DFT results

Compound & Space group & Method & Shortest distance between two atoms [Å] \\
\hline
Ba$_3$In$_4$Ge$_2$ & C2/m & PBEsol & 2.799 \\